DFT results

non-crystalline In-Ga oxide of metal composition In:Ga = 1:1, In atom (neighbours O at 2.08, 2.18, 2.20, 2.31 and 2.34 Å; H at 1.81 Å; nearest metal Ga at 3.10 Å; 1.81 Å from the defect) at an O vacancy holding one H (charge +1; as H on metal; the missing O was bonded to 3 In; nearest metals In at 2.0 Å, In at 2.2 Å, In at 2.5 Å, Ga at 3.4 Å and In at 3.4 Å); LAK ΔSCF on r2SCAN geometries (remark: not checked against measurements; a learned potential made the glass; without the cell's charged background, about 0.2 eV higher per unit of positive charge); In 3d XPS binding energy shift vs. the mean over In atoms in the defect-free film: 0.33 eV
In-Ga-Zn oxide (amorphous, 2:2:1 metal atomic ratio), In atom (neighbours O at 2.13, 2.16, 2.26, 2.41 and 2.44 Å; H at 1.89 Å; nearest metal In at 3.25 Å; 1.89 Å from the defect) at interstitial H (charge -1; as H on metal; nearest metals In at 1.9 Å, In at 2.0 Å, Zn at 2.5 Å, Ga at 2.7 Å and Zn at 3.1 Å); LAK ΔSCF on r2SCAN geometries (remark: not checked against measurements; a learned potential made the glass; usually not the lowest form at this charge; includes a lasting rearrangement of the glass; without the cell's charged background, about 0.2 eV higher per unit of positive charge); In 3d XPS binding energy shift vs. the mean over In atoms in the defect-free film: 0.45 eV
amorphous InGaZnO4 (cooled at 3 K/ps), In atom (with a share of the trapped electrons; neighbours O at 2.27, 2.30, 2.35, 2.44 and 2.51 Å; H at 2.03 Å; nearest metal Ga at 2.73 Å; 1.74 Å from the defect) at an O vacancy holding one H (charge -1; as H on metal; the missing O was bonded to 2 In and 1 Ga; nearest metals Ga at 1.7 Å, In at 1.8 Å, In at 2.2 Å, Ga at 3.3 Å and Zn at 3.5 Å); LAK ΔSCF on r2SCAN geometries (remark: not checked against measurements; a learned potential made the glass; it may ionize in a larger cell; metals trap two of the electrons, and in HSE06 such forms are almost never as stable as charge +1; without the cell's charged background, about 0.2 eV higher per unit of positive charge); In 3d XPS binding energy shift vs. the mean over In atoms in the defect-free film: -0.21 eV
In-Ga-Zn oxide (amorphous, 10:1:1 metal atomic ratio), In atom (with a share of the trapped electrons; neighbours O at 2.14, 2.14, 2.15 and 2.16 Å; nearest metal In at 3.13 Å; 1.84 Å from the defect) at an O vacancy (charge 0; the missing O was bonded to 3 In; nearest metals In at 1.8 Å, In at 2.3 Å, In at 2.3 Å, In at 3.1 Å and In at 3.6 Å); HSE06 ΔSCF on r2SCAN geometries (remark: not checked against measurements; a learned potential made the glass; it may ionize in a larger cell); In 3d XPS binding energy shift vs. the mean over In atoms in the defect-free film: -0.85 eV